DFT results

* trigonal PbB2O3F2 (No. 157), calculated at 600 K: r2SCAN 50% quantile of the κL-weighted phonon frequency distribution for a 100 nm grain size 179 1/cm, 90% quantile of the κL-weighted phonon frequency distribution for a 100 nm grain size 663 1/cm